Computed values

## a-InGaZnO (In:Ga:Zn = 10:1:1), O atom (of a hydroxyl; neighbours In at 2.25 Å (which has 6 O), In at 2.27 Å (6 O), In at 2.28 Å (6 O); H at 0.983 Å; 0.98 Å from the defect) at interstitial H (charge +1; as a hydroxyl; nearest metals In at 2.8 Å, In at 2.9 Å, In at 2.9 Å, In at 3.0 Å and In at 3.0 Å), broadening width 1 eV, energies corrected to reproduce the experimental peak in ZnO
LAK with a full core hole on r²SCAN geometries results
remark: not checked against measurements; a learned potential made the glass; includes a lasting rearrangement of the glass
X-ray absorption cross-section σ at O K-edge peak 1 of 4: 0.89 Mb
absolute height of the 2nd of 4 peaks in the oxygen K-edge absorption spectrum: 1.10 Mb
σ_peak (O K-edge XAS, peak 3 of 4): 0.90 Mb
O K-edge XAS peak cross-section (peak 4 of 4): 0.52 Mb